Relaxed structures from a DFT study of these cases:
- HfCl4 adsorbed on a full inhibitor layer of octylphosphonic acid (bound by OctPO3H2 + NH2* → PC8H18O3* + NH3; 4.3 per nm²) on amorphous Si3N4 with 4.3 NH2 and 4.3 NH per nm²
- the reaction [C8H17O3P]H* + HfCl4 → [C8H17O3P]HfCl3* + HCl at a full inhibitor layer of octylphosphonic acid (bound by OctPO3H2 + NH2* → PC8H18O3* + NH3; 4.3 per nm²) on amorphous Si3N4 with 4.3 NH2 and 4.3 NH per nm²
- the reaction N-H* + HfCl4 → N-HfCl3* + HCl at a full inhibitor layer of octylphosphonic acid (bound by OctPO3H2 + NH2* → PC8H18O3* + NH3; 4.3 per nm²) on amorphous Si3N4 with 4.3 NH2 and 4.3 NH per nm²
- HfCl4 adsorbed on a full inhibitor layer of octylphosphonic acid (bound by OctPO3H2 + NH2* → PC8H18O3* + NH3; 4.3 per nm²), less one molecule per cell, on amorphous Si3N4 with 4.3 NH2 and 4.3 NH per nm²
- the reaction [C8H17O3P]H* + HfCl4 → [C8H17O3P]HfCl3* + HCl at a full inhibitor layer of octylphosphonic acid (bound by OctPO3H2 + NH2* → PC8H18O3* + NH3; 4.3 per nm²), less one molecule per cell, on amorphous Si3N4 with 4.3 NH2 and 4.3 NH per nm²
- the reaction N-H* + HfCl4 → N-HfCl3* + HCl at a full inhibitor layer of octylphosphonic acid (bound by OctPO3H2 + NH2* → PC8H18O3* + NH3; 4.3 per nm²), less one molecule per cell, on amorphous Si3N4 with 4.3 NH2 and 4.3 NH per nm²

They can include metastable forms and reference structures, such as a clean host or a free molecule. Learned potentials proposed many of the starting structures, and made any amorphous part.

A slab (C40H108N41O15P5Si31), relaxed in r2SCAN+rVV10 with the first 39 atoms held:
240
Lattice="10.7284 0 0 0.5929 10.8538 0 0 0 32.5" pbc="T T F"
H 2.188 4.547 6
H 5.754 2.33 6.18
H 10.494 4.261 6.169
H 3.997 7.335 6.398
H 6.981 8.052 6.418
H 3.483 2.948 6.589
H 6.258 10.457 6.727
H 5.228 4.859 6.786
Si 1.007 4.577 6.898
H 1.956 8.568 7.009
H 10.335 1.802 7.179
N 3.734 6.919 7.282
Si 5.192 1.868 7.478
N 3.711 2.662 7.536
N 8.811 6.255 7.483
H 2.967 10.382 7.474
N 5.474 0.144 7.553
H 8.732 0.884 7.606
H 11.187 8.916 7.608
N 0.959 6.191 7.706
Si 7.428 7.49 7.714
N 8.138 0.096 7.828
Si 4.791 5.75 7.882
Si 2.231 7.385 7.867
N 10.335 8.554 8.019
N 1.193 3.546 8.275
Si 10.277 6.88 8.401
N 3.258 10.443 8.433
Si 10.619 2.415 8.501
N 6.178 6.616 8.522
Si 6.697 0.455 8.707
N 6.376 2.136 8.839
Si 2.889 3.427 8.774
Si 9.291 9.658 8.783
Si 8.696 4.95 8.914
N 7.897 8.588 8.904
N 9.094 3.269 8.985
N 3.942 4.813 9.137
N 2.371 7.853 9.543
Si 2.26 0.794 9.618
N 0.54 1.147 9.562
Si 3.487 9.255 9.622
N 9.795 5.964 9.794
Si 7.482 3.039 9.865
N 7.275 4.749 9.891
N 3.077 2.26 10
N 4.98 8.644 10.024
Si 6.637 8.919 10.034
Si 6.419 6.204 10.216
N 7.099 10.53 10.333
N 9.633 10.55 10.307
Si 3.942 5.066 10.833
N 3.391 10.535 10.809
Si 10.499 0.315 10.892
Si 1.977 7.028 11.071
N 7.021 7.599 11.104
N 2.295 5.317 11.229
N 5.001 6.287 11.21
N 7.75 2.529 11.528
Si 10.017 5.756 11.464
Si 8.409 10.348 11.5
Si 3.657 2.454 11.63
Si 4.711 7.927 11.632
N 0.928 9.713 11.6
N 4.656 3.789 11.674
N 0.391 7.062 11.722
N 10.517 4.139 11.857
N 4.745 1.24 12.142
N 3.019 7.965 12.118
Si 4.384 10.7 12.244
N 10.466 1.385 12.277
Si 9.422 2.792 12.32
Si 10.613 8.569 12.319
N 8.963 8.869 12.331
Si 1.452 4.266 12.354
N 8.735 6.068 12.546
Si 7.913 7.535 12.537
Si 6.424 1.737 12.59
N 2.194 2.711 12.57
H 4.779 4.149 12.636
N 5.234 9.258 12.63
Si 2.185 9.373 12.708
N 7.374 0.364 12.873
Si 1.274 1.399 13.224
H 8.441 5.388 13.241
N 2.906 10.821 13.269
H 5.337 9.109 13.634
O 1.526 5.061 13.819
N 0.891 8.682 13.843
H 7.951 10.77 13.779
O 9.121 3.137 13.875
O 7.092 7.623 13.94
O 6.141 2.466 14.038
O 4.089 5.168 14.015
H 1.106 7.79 14.28
H 0.656 9.378 14.627
O 0.831 1.652 14.787
P 2.82 5.139 14.777
O 7.556 4.616 14.929
O 3.845 1.859 14.987
H 2.932 7.447 15.185
P 5.344 1.804 15.282
P 8.733 3.651 15.317
H 3.144 3.085 15.427
H 10.075 5.631 15.368
O 5.852 0.396 15.476
H 7.22 5.353 15.541
P 6.904 7.908 15.49
O 5.691 8.89 15.543
H 8.45 9.75 15.628
H 5.944 9.915 15.559
H 3.012 0.767 15.701
O 2.661 3.939 15.761
C 2.59 6.599 15.789
O 11.251 10.357 15.857
P 0.869 0.644 16.038
H 0.237 4.23 15.957
C 9.999 4.734 15.993
H 1.534 6.741 16.038
H 9.221 8.204 16.007
C 8.312 8.798 16.147
O 2.349 0.158 16.17
O 8.485 2.513 16.217
O 6.67 6.628 16.208
H 5.389 3.896 16.325
C 5.612 2.883 16.678
H 4.464 6.277 16.796
H 6.665 2.84 16.944
C 3.435 6.537 17.063
H 0.975 2.669 17.164
H 3.814 8.65 17.18
C 0.551 1.698 17.444
C 9.622 5.087 17.444
H 10.2 1.829 17.539
H 8.617 5.526 17.478
H 3.675 2.534 17.583
H 10.605 7.007 17.572
C 8.033 9.047 17.64
H 3.06 5.731 17.702
H 8.299 0.16 17.771
C 3.442 7.852 17.829
H 7.005 9.41 17.755
C 4.726 2.54 17.878
H 9.574 4.16 18.023
H 0.896 5.639 17.997
C 10.61 6.043 18.101
H 2.417 8.133 18.104
H 4.958 1.532 18.245
H 8.078 8.09 18.171
H 10.004 9.728 18.204
C 8.962 10.056 18.3
H 2.257 0.945 18.529
H 4.893 4.568 18.556
C 1.222 1.232 18.736
H 5.324 7.46 18.783
C 4.926 3.564 18.995
H 0.729 0.336 19.125
H 7.077 3.327 19.095
C 4.308 7.757 19.078
H 1.596 3.262 19.293
H 4.822 9.841 19.282
C 10.33 6.292 19.579
H 0.471 8.26 19.649
H 4.089 3.512 19.699
H 9.295 6.636 19.707
H 3.936 6.947 19.721
C 1.223 2.347 19.775
C 6.223 3.413 19.779
C 8.589 10.228 19.768
H 7.547 10.57 19.834
C 4.369 9.044 19.888
H 1.591 6.968 20.03
H 8.865 1.323 20.059
H 0.198 2.572 20.097
H 10.408 5.343 20.126
H 6.624 5.494 20.128
H 3.348 9.382 20.112
C 0.56 7.308 20.19
H 8.615 9.247 20.263
H 6.195 2.475 20.352
C 8.889 0.336 20.538
H 10.521 10.843 20.478
H 3.093 1.738 20.619
C 6.446 4.588 20.722
C 2.102 2.046 20.978
H 6.17 8.561 20.969
H 8.506 4.134 21.146
C 5.143 8.881 21.19
H 2.444 4.141 21.302
H 5.524 4.779 21.288
H 5.088 0.087 21.495
H 1.706 1.187 21.532
C 7.591 4.385 21.7
C 11.072 7.553 21.675
H 1.236 9.51 21.716
H 10.045 7.9 21.847
H 4.696 8.062 21.771
C 2.259 3.243 21.909
H 8.189 6.43 21.946
C 8.498 0.465 22.003
C 5.178 10.138 22.048
H 7.486 0.884 22.077
H 2.343 8.21 22.108
H 0.438 6.604 22.217
H 4.152 10.487 22.215
H 7.375 3.513 22.332
C 1.317 8.564 22.267
H 9.569 2.297 22.358
H 4.325 2.878 22.358
H 1.317 3.428 22.439
H 9.032 10.316 22.447
C 7.851 5.601 22.578
H 10.452 0.85 22.809
C 9.458 1.313 22.827
C 3.398 3.094 22.908
H 6.908 5.931 23.028
H 3.724 5.204 23.11
H 6.88 9.53 23.245
H 9.81 4.956 23.25
C 5.868 9.918 23.387
H 3.222 2.223 23.551
C 8.873 5.33 23.673
C 1.08 8.812 23.75
C 3.607 4.334 23.767
H 10.797 9.187 23.926
H 5.319 9.191 23.992
H 5.945 10.844 23.961
H 5.727 4.049 24.104
H 9.104 6.231 24.245
H 1.783 9.542 24.157
C 8.996 1.481 24.268
H 8.018 1.969 24.308
H 1.192 7.886 24.32
H 2.705 4.521 24.359
H 8.505 4.573 24.37
C 4.816 4.22 24.684
H 8.897 0.511 24.762
H 9.693 2.085 24.851
H 4.964 5.126 25.275
H 4.706 3.383 25.375

A slab (C40Cl3H107HfN41O15P5Si31), relaxed in r2SCAN+rVV10 with the first 39 atoms held:
243
Lattice="10.7284 0 0 0.5929 10.8538 0 0 0 35" pbc="T T F"
H 2.188 4.547 6
H 5.754 2.33 6.18
H 10.494 4.261 6.169
H 3.997 7.335 6.398
H 6.981 8.052 6.418
H 3.483 2.948 6.589
H 6.258 10.457 6.727
H 5.228 4.859 6.786
Si 1.007 4.577 6.898
H 1.956 8.568 7.009
H 10.335 1.802 7.178
N 3.734 6.919 7.282
Si 5.192 1.868 7.478
N 3.711 2.662 7.536
N 8.811 6.255 7.483
H 2.967 10.382 7.474
N 5.474 0.144 7.553
H 8.732 0.884 7.606
H 11.187 8.916 7.608
N 0.959 6.191 7.706
Si 7.428 7.49 7.714
N 8.138 0.096 7.828
Si 4.791 5.75 7.882
Si 2.231 7.385 7.867
N 10.335 8.554 8.019
N 1.193 3.546 8.275
Si 10.277 6.88 8.401
N 3.258 10.443 8.433
Si 10.619 2.415 8.501
N 6.178 6.616 8.522
Si 6.697 0.455 8.707
N 6.376 2.136 8.839
Si 2.889 3.427 8.774
Si 9.291 9.658 8.783
Si 8.696 4.95 8.914
N 7.897 8.588 8.904
N 9.094 3.269 8.985
N 3.942 4.813 9.137
N 2.371 7.853 9.543
Si 2.261 0.796 9.616
N 0.538 1.146 9.564
Si 3.494 9.249 9.615
N 9.792 5.964 9.795
Si 7.498 3.037 9.853
N 7.273 4.743 9.886
N 3.067 2.268 10.014
N 4.984 8.631 10.007
Si 6.638 8.917 10.036
Si 6.419 6.197 10.215
N 7.091 10.534 10.331
N 9.625 10.561 10.319
Si 3.922 5.073 10.832
N 3.41 10.537 10.794
Si 10.507 0.306 10.896
Si 1.966 7.03 11.07
N 7.021 7.594 11.101
N 2.272 5.313 11.236
N 5.001 6.278 11.207
N 7.782 2.518 11.512
Si 9.993 5.757 11.471
Si 8.393 10.37 11.513
Si 4.726 7.92 11.623
N 0.937 9.699 11.583
Si 3.627 2.47 11.655
N 4.635 3.799 11.675
N 11.105 7.068 11.717
N 10.477 4.123 11.854
N 3.034 7.961 12.1
N 4.743 1.272 12.174
Si 4.408 10.705 12.215
N 10.495 1.353 12.3
Si 9.443 2.758 12.342
Si 10.599 8.578 12.318
N 8.943 8.888 12.345
Si 1.409 4.268 12.361
Si 6.429 1.795 12.539
Si 7.9 7.532 12.547
N 2.164 2.719 12.601
H 4.765 4.173 12.624
N 8.719 6.068 12.552
N 5.268 9.274 12.578
Si 2.205 9.361 12.681
N 7.327 0.4 12.886
N 2.941 10.802 13.238
Si 1.297 1.363 13.262
H 8.514 5.464 13.357
H 5.516 9.216 13.562
O 1.33 5.092 13.814
N 0.918 8.662 13.82
H 7.876 10.743 13.76
O 6.245 2.777 13.87
O 7.059 7.58 13.934
O 9.258 2.916 13.964
O 3.844 5.233 13.96
H 1.14 7.748 14.205
H 0.81 9.293 14.655
O 3.968 2.254 14.815
P 2.613 5.232 14.778
O 1.012 1.446 14.893
O 7.874 4.749 14.97
P 5.41 2.502 15.188
P 8.805 3.644 15.296
O 6.243 9.338 15.346
H 3.034 3.243 15.382
H 2.801 7.517 15.407
P 6.467 7.744 15.388
H 3.508 0.987 15.503
O 5.211 7.032 15.615
Cl 9.307 10.218 15.66
O 5.975 1.208 15.796
O 2.491 4.02 15.758
H 10.489 5.203 15.83
C 2.315 6.647 15.855
H 1.239 6.836 15.945
O 3.05 0.228 15.983
H 5.094 4.7 16.024
H 5.601 9.667 15.998
P 1.5 0.454 16.086
O 1.397 10.004 16.076
O 8.254 2.485 16.173
H 0.307 3.569 16.181
H 8.163 6.408 16.216
C 10.187 4.244 16.257
C 5.489 3.774 16.445
H 8.549 8.113 16.446
C 7.763 7.368 16.544
H 6.52 3.99 16.706
Hf 7.534 0.818 17.018
H 3.951 6.13 17.139
C 2.906 6.416 17.249
H 4.186 2.299 17.425
H 1.801 2.386 17.374
C 1.266 1.446 17.548
H 0.206 1.685 17.653
C 4.693 3.238 17.671
C 9.725 4.396 17.714
H 2.386 5.581 17.716
H 3.355 8.477 17.717
H 8.856 5.062 17.764
H 3.898 3.948 17.903
C 7.238 7.303 17.985
H 9.381 3.427 18.075
H 6.37 7.954 18.111
H 6.879 6.291 18.184
C 2.844 7.621 18.175
H 1.804 7.936 18.333
Cl 6.448 10.522 18.338
H 0.344 5.927 18.448
H 2.816 0.397 18.634
H 0.969 4.288 18.557
H 6.392 2.364 18.731
C 10.791 4.892 18.678
C 1.797 0.761 18.811
H 8.611 8.735 18.802
C 5.516 2.998 18.934
H 9.188 7.086 18.885
Cl 8.853 1.117 18.988
C 8.293 7.706 19.006
H 1.776 10.736 19.038
H 7.002 4.522 19.332
H 4.561 7.041 19.312
H 5.344 5.098 19.355
C 3.501 7.249 19.498
H 4.908 2.392 19.615
H 2.357 2.624 19.725
C 5.987 4.264 19.653
H 3.068 6.303 19.852
C 1.802 1.717 20
C 10.316 4.789 20.121
H 0.775 2.039 20.211
H 9.38 5.347 20.241
H 10.066 3.743 20.335
H 3.912 9.199 20.312
C 7.794 7.602 20.442
H 6.856 8.166 20.535
C 3.403 8.275 20.613
H 8.488 10.077 20.597
H 7.546 6.557 20.656
H 2.351 8.544 20.784
H 0.857 6.331 20.931
H 3.443 0.787 21.03
H 1.533 4.716 21.036
C 0.6 5.284 21.142
C 5.962 4.152 21.174
H 9.807 7.788 21.168
H 10.882 9.985 21.179
C 2.421 1.121 21.256
H 7.925 3.28 21.343
H 1.867 0.221 21.549
H 6.627 2.109 21.457
H 4.938 3.918 21.496
C 8.806 8.13 21.46
H 6.19 5.132 21.607
C 8.798 9.658 21.557
H 5.048 7.442 21.719
C 6.922 3.122 21.76
H 9.476 0.503 21.898
C 4.01 7.744 21.906
C 10.143 10.266 21.941
H 2.945 3.029 22.098
H 3.48 6.828 22.2
H 8.033 9.965 22.281
C 2.46 2.098 22.423
H 8.613 7.692 22.444
C 10.822 5.162 22.571
H 1.436 2.376 22.702
H 9.889 5.73 22.674
H 10.558 4.115 22.772
H 4.526 9.643 22.758
C 3.982 8.74 23.054
H 2.946 9.055 23.232
H 4.214 1.269 23.343
C 6.987 3.21 23.281
C 10.635 9.842 23.318
H 1.365 6.68 23.406
H 10.815 8.765 23.365
H 8.912 2.243 23.539
H 2.018 5.057 23.512
C 3.197 1.556 23.641
H 7.333 4.211 23.562
C 1.094 5.637 23.614
H 0.84 10.345 23.581
H 7.536 1.15 23.683
H 5.972 3.117 23.686
C 7.887 2.159 23.914
H 2.713 0.634 23.982
H 9.898 10.087 24.088
H 5.616 7.875 24.185
C 4.576 8.178 24.337
H 3.736 3.474 24.447
H 4.023 7.295 24.67
C 3.28 2.541 24.799
H 7.926 2.262 25
C 0.56 5.518 25.034
H 2.268 2.806 25.125
H 4.557 8.91 25.147
H 0.25 4.493 25.25
H 10.415 6.161 25.176
H 5.082 1.7 25.657
H 1.309 5.803 25.775
C 4.075 1.987 25.973
H 3.596 1.096 26.385
H 4.175 2.716 26.778

A slab (C32Cl4H92HfN42O12P4Si31), relaxed in r2SCAN+rVV10 with the first 39 atoms held:
218
Lattice="10.7284 0 0 0.5929 10.8538 0 0 0 35" pbc="T T F"
H 2.188 4.547 6
H 5.754 2.33 6.18
H 10.494 4.261 6.169
H 3.997 7.335 6.398
H 6.981 8.052 6.418
H 3.483 2.948 6.589
H 6.258 10.457 6.727
H 5.228 4.859 6.786
Si 1.007 4.577 6.898
H 1.956 8.568 7.009
H 10.335 1.802 7.178
N 3.734 6.919 7.282
Si 5.192 1.868 7.478
N 3.711 2.662 7.536
N 8.811 6.255 7.483
H 2.967 10.382 7.474
N 5.474 0.144 7.553
H 8.732 0.884 7.606
H 11.187 8.916 7.608
N 0.959 6.191 7.706
Si 7.428 7.49 7.714
N 8.138 0.096 7.828
Si 4.791 5.75 7.882
Si 2.231 7.385 7.867
N 10.335 8.554 8.019
N 1.193 3.546 8.275
Si 10.277 6.88 8.401
N 3.258 10.443 8.433
Si 10.619 2.415 8.501
N 6.178 6.616 8.522
Si 6.697 0.455 8.707
N 6.376 2.136 8.839
Si 2.889 3.427 8.774
Si 9.291 9.658 8.783
Si 8.696 4.95 8.914
N 7.897 8.588 8.904
N 9.094 3.269 8.985
N 3.942 4.813 9.137
N 2.371 7.853 9.543
Si 2.257 0.791 9.619
N 0.537 1.144 9.559
Si 3.485 9.255 9.627
Si 7.485 3.038 9.849
N 9.801 5.964 9.795
N 7.274 4.748 9.886
N 3.084 2.253 9.989
N 4.979 8.65 10.034
Si 6.636 8.917 10.034
Si 6.417 6.202 10.215
N 7.097 10.53 10.334
N 9.631 10.534 10.31
Si 3.943 5.072 10.834
N 3.382 10.535 10.821
Si 10.492 0.317 10.889
Si 1.984 7.038 11.083
N 7.017 7.595 11.103
N 5 6.29 11.213
N 2.306 5.329 11.26
N 7.749 2.499 11.484
Si 10.029 5.755 11.466
Si 8.407 10.328 11.503
Si 3.669 2.457 11.611
Si 4.723 7.931 11.646
N 0.925 9.717 11.602
N 4.671 3.789 11.654
N 0.399 7.064 11.737
N 10.534 4.136 11.86
N 3.025 7.98 12.126
N 4.743 1.245 12.152
N 10.465 1.391 12.267
Si 9.398 2.807 12.328
Si 10.606 8.572 12.32
N 8.95 8.848 12.339
Si 4.38 10.708 12.259
Si 1.459 4.262 12.367
Si 6.434 1.735 12.523
N 2.22 2.712 12.546
N 8.739 6.047 12.542
Si 7.896 7.501 12.547
H 4.802 4.135 12.618
N 5.236 9.273 12.641
Si 2.186 9.39 12.707
N 7.366 0.36 12.862
Si 1.275 1.423 13.186
H 8.55 5.306 13.22
N 2.901 10.842 13.292
H 5.451 9.142 13.628
N 0.884 8.723 13.848
H 7.955 10.809 13.789
O 6.214 2.565 13.93
N 8.963 3.321 13.894
O 1.49 4.967 13.882
O 6.996 7.558 13.905
O 4.042 5.167 14.033
H 1.077 7.851 14.333
H 8.181 2.915 14.384
H 9.734 3.515 14.519
H 0.637 9.452 14.58
O 0.858 1.825 14.726
P 2.796 5.087 14.827
H 9.377 7.528 15.133
H 2.679 7.386 15.164
H 9.017 9.258 15.216
O 4.13 1.887 15.267
P 5.651 1.94 15.324
P 7.11 7.819 15.493
O 6.322 0.612 15.551
H 3.322 3.103 15.567
C 8.834 8.294 15.703
O 6.154 9.046 15.699
H 6.486 10.014 15.668
O 2.722 3.897 15.83
C 2.469 6.537 15.824
O 11.195 10.567 15.763
H 2.992 0.946 15.92
P 0.763 0.88 16.007
H 5.818 4.167 16.083
H 1.411 6.563 16.111
O 2.225 0.45 16.343
O 6.725 6.634 16.27
C 6.172 3.205 16.475
H 7.265 3.252 16.469
H 4.42 6.57 16.74
H 10.498 2.865 16.811
H 3.191 8.815 16.903
C 3.376 6.682 17.05
C 9.361 8.327 17.136
H 10.452 8.406 17.075
C 0.168 1.975 17.31
H 8.757 10.387 17.317
H 9.129 7.38 17.634
C 3.18 8.053 17.691
H 10.054 1.479 17.799
H 2.168 2.617 17.778
H 4.573 2.715 17.824
H 3.159 5.882 17.764
C 5.639 2.961 17.887
C 8.848 9.504 17.962
H 7.776 4.835 18.22
H 2.184 8.11 18.153
H 5.224 8.403 18.217
H 6.132 2.082 18.321
C 1.248 2.38 18.316
H 5.303 5.03 18.342
H 7.841 9.29 18.34
H 3.761 10.496 18.444
H 0.608 4.421 18.482
C 4.247 8.43 18.712
H 10.766 10.102 18.695
C 5.802 4.17 18.801
H 1.483 1.527 18.961
C 7.235 4.566 19.134
C 9.79 9.827 19.116
C 0.876 3.595 19.155
C 3.993 9.823 19.277
H 8.38 0.944 19.405
H 2.942 4.088 19.408
H 6.03 10.492 19.416
H 4.285 7.691 19.522
H 7.759 3.711 19.585
H 6.832 6.624 19.585
H 5.275 3.967 19.74
H 9.967 8.924 19.714
H 3.902 1.593 19.774
H 10.715 3.393 19.764
H 9.322 6.325 19.862
H 3.093 9.804 19.908
C 8.699 0.091 20.022
C 2.043 4.027 20.035
H 1.607 6.13 19.989
C 7.25 5.748 20.098
C 5.148 10.422 20.067
H 10.637 0.901 20.485
C 4.21 0.951 20.606
H 8.393 10.612 20.556
H 6.202 1.826 20.7
C 1.85 5.362 20.737
C 8.615 6.099 20.672
H 2.252 3.247 20.778
H 3.953 5.782 20.825
H 6.571 5.531 20.933
H 5.43 9.762 20.898
C 9.743 0.563 21.025
H 8.18 8.161 21.099
H 9.027 5.225 21.196
H 3.336 0.868 21.262
H 8.884 2.514 21.305
C 5.351 1.618 21.354
H 0.987 5.311 21.411
H 2.697 7.898 21.358
C 3.092 5.794 21.507
C 8.546 7.277 21.638
H 10.656 7.79 21.57
H 10.66 10.57 21.643
H 5.047 2.558 21.819
C 9.249 1.687 21.927
H 5.739 0.947 22.132
C 2.981 7.178 22.134
H 5.099 7.64 22.074
H 0.455 2.582 22.33
H 3.316 5.055 22.287
C 9.876 7.587 22.308
H 7.792 7.063 22.404
H 8.382 1.335 22.495
C 4.278 7.626 22.796
C 10.318 2.199 22.881
H 10.213 6.74 22.91
H 2.166 7.185 22.866
H 9.805 8.455 22.966
H 4.188 8.629 23.217
H 10.676 1.4 23.535
H 9.942 3.005 23.513
H 4.564 6.946 23.603
Cl 7.261 9.907 23.941
Cl 3.315 0.909 24.164
Cl 6.609 2.839 24.547
Hf 5.514 0.832 24.861
Cl 5.454 0.464 27.127

A slab (C32Cl4H92HfN42O12P4Si31), relaxed in r2SCAN+rVV10 with the first 39 atoms held:
218
Lattice="10.7284 0 0 0.5929 10.8538 0 0 0 35" pbc="T T F"
H 2.188 4.547 6
H 5.754 2.33 6.18
H 10.494 4.261 6.169
H 3.997 7.335 6.398
H 6.981 8.052 6.418
H 3.483 2.948 6.589
H 6.258 10.457 6.727
H 5.228 4.859 6.786
Si 1.007 4.577 6.898
H 1.956 8.568 7.009
H 10.335 1.802 7.178
N 3.734 6.919 7.282
Si 5.192 1.868 7.478
N 3.711 2.662 7.536
N 8.811 6.255 7.483
H 2.967 10.382 7.474
N 5.474 0.144 7.553
H 8.732 0.884 7.606
H 11.187 8.916 7.608
N 0.959 6.191 7.706
Si 7.428 7.49 7.714
N 8.138 0.096 7.828
Si 4.791 5.75 7.882
Si 2.231 7.385 7.867
N 10.335 8.554 8.019
N 1.193 3.546 8.275
Si 10.277 6.88 8.401
N 3.258 10.443 8.433
Si 10.619 2.415 8.501
N 6.178 6.616 8.522
Si 6.697 0.455 8.707
N 6.376 2.136 8.839
Si 2.889 3.427 8.774
Si 9.291 9.658 8.783
Si 8.696 4.95 8.914
N 7.897 8.588 8.904
N 9.094 3.269 8.985
N 3.942 4.813 9.137
N 2.371 7.853 9.543
Si 2.257 0.791 9.619
N 0.537 1.145 9.559
Si 3.486 9.255 9.627
Si 7.485 3.038 9.848
N 9.801 5.964 9.794
N 7.274 4.748 9.886
N 3.084 2.253 9.99
N 4.979 8.65 10.035
Si 6.636 8.917 10.034
Si 6.417 6.202 10.215
N 7.097 10.529 10.334
N 9.631 10.534 10.31
Si 3.943 5.072 10.834
N 3.382 10.535 10.821
Si 10.492 0.317 10.889
Si 1.983 7.038 11.083
N 7.018 7.595 11.103
N 5 6.29 11.213
N 2.305 5.329 11.26
N 7.75 2.499 11.484
Si 10.029 5.755 11.465
Si 8.407 10.329 11.503
Si 3.669 2.457 11.611
Si 4.723 7.931 11.646
N 0.925 9.717 11.6
N 4.671 3.789 11.655
N 0.399 7.064 11.737
N 10.534 4.135 11.859
N 3.024 7.981 12.125
N 4.743 1.245 12.152
N 10.465 1.391 12.268
Si 9.399 2.807 12.328
Si 10.605 8.572 12.319
N 8.95 8.848 12.338
Si 4.381 10.708 12.259
Si 1.459 4.262 12.366
Si 6.434 1.735 12.523
N 2.22 2.712 12.546
N 8.739 6.047 12.542
Si 7.896 7.501 12.546
H 4.803 4.135 12.618
N 5.236 9.272 12.641
Si 2.186 9.391 12.706
N 7.366 0.361 12.862
Si 1.276 1.423 13.186
H 8.55 5.306 13.22
N 2.901 10.842 13.292
H 5.452 9.141 13.628
N 0.883 8.724 13.847
H 7.953 10.808 13.789
O 6.214 2.567 13.93
N 8.963 3.321 13.894
O 1.489 4.966 13.882
O 6.997 7.556 13.904
O 4.04 5.172 14.033
H 1.075 7.853 14.333
H 8.181 2.915 14.384
H 9.735 3.513 14.52
H 0.638 9.453 14.579
O 0.859 1.826 14.727
P 2.793 5.091 14.827
H 9.378 7.518 15.133
H 2.67 7.389 15.158
H 9.024 9.249 15.214
O 4.126 1.89 15.26
P 5.647 1.942 15.322
P 7.111 7.818 15.492
O 6.319 0.615 15.551
H 3.32 3.107 15.566
C 8.837 8.287 15.702
O 6.158 9.049 15.695
H 6.49 10.018 15.666
O 2.723 3.902 15.832
C 2.462 6.542 15.821
O 11.203 10.567 15.767
H 2.996 0.956 15.921
P 0.767 0.884 16.01
H 5.804 4.167 16.085
H 1.402 6.566 16.106
O 2.231 0.463 16.35
O 6.721 6.637 16.27
C 6.162 3.207 16.475
H 7.255 3.26 16.468
H 4.411 6.588 16.736
H 10.491 2.866 16.806
H 3.147 8.827 16.903
C 3.366 6.695 17.046
C 9.366 8.322 17.136
H 10.456 8.401 17.074
C 0.162 1.979 17.309
H 8.756 10.381 17.307
H 9.132 7.377 17.637
C 3.166 8.064 17.69
H 10.047 1.48 17.794
H 2.153 2.641 17.791
H 4.569 2.688 17.823
H 3.156 5.893 17.761
C 5.63 2.957 17.887
C 8.852 9.502 17.956
H 7.754 4.814 18.223
H 2.18 8.108 18.176
H 5.216 8.444 18.158
H 6.14 2.092 18.327
C 1.233 2.392 18.322
H 5.261 5.024 18.321
H 7.846 9.288 18.337
H 0.566 4.424 18.48
H 3.701 10.508 18.469
C 4.255 8.451 18.683
H 10.766 10.12 18.687
C 5.767 4.175 18.793
H 1.473 1.542 18.968
C 7.191 4.592 19.137
C 9.791 9.839 19.108
C 0.835 3.602 19.158
C 4.002 9.833 19.277
H 6.018 10.572 19.279
H 8.346 0.942 19.374
H 2.89 4.125 19.44
H 6.838 6.685 19.45
H 4.331 7.701 19.48
H 7.704 3.762 19.642
H 5.235 3.973 19.73
H 9.975 8.942 19.712
H 3.914 1.616 19.822
H 10.667 3.39 19.754
H 9.286 6.324 19.931
C 8.682 0.104 20.002
C 7.184 5.824 20.037
H 1.483 6.14 19.97
H 3.147 9.787 19.966
C 5.196 10.447 19.995
C 1.983 4.054 20.054
H 10.59 0.983 20.459
H 8.38 10.614 20.535
C 4.264 0.944 20.614
H 6.29 1.718 20.686
C 1.752 5.396 20.733
C 8.515 6.152 20.695
H 2.193 3.284 20.808
H 6.437 5.676 20.829
H 3.85 5.85 20.808
H 5.566 9.768 20.773
C 9.71 0.615 21.003
H 8.104 8.235 21.014
H 2.49 7.955 21.205
H 3.418 0.821 21.301
C 5.431 1.585 21.348
H 8.755 2.522 21.275
H 8.857 5.286 21.279
H 0.894 5.336 21.413
C 2.983 5.894 21.48
C 8.418 7.368 21.608
H 10.534 7.855 21.636
H 10.66 10.636 21.622
H 5.166 2.568 21.742
H 4.938 7.821 21.822
C 9.178 1.726 21.901
C 2.844 7.311 22.02
H 5.756 0.964 22.188
H 0.338 2.736 22.232
H 3.214 5.2 22.304
H 7.617 7.199 22.337
C 9.715 7.681 22.339
H 8.344 1.341 22.498
C 4.147 7.869 22.574
C 10.245 2.311 22.815
H 2.064 7.339 22.788
H 4.039 8.912 22.881
H 10.012 6.848 22.982
H 9.622 8.569 22.968
H 4.488 7.3 23.442
H 10.67 1.543 23.466
H 9.843 3.103 23.451
Cl 6.12 4.613 23.697
Cl 3.029 2.405 23.898
Hf 4.31 3.98 24.981
Cl 2.994 5.792 25.515
Cl 5.096 3.053 26.932
